RbGaHf₂O₆ (space group P4/mmm, no. 123) (+4.5% biaxial strain in the (110) plane) was studied in DFT-r2SCAN, where its theoretical band-gap energy equals 1.90 eV. MnIr₂Al₄ (space group R3̄m, no. 166) was studied in PBEsol+DMFT, where its long-time d-shell moment in the paramagnet (maximum over sites) equals 3.012 Bohr magnetons and its largest unscreened (instantaneous) d-shell local moment equals 3.248 Bohr magnetons.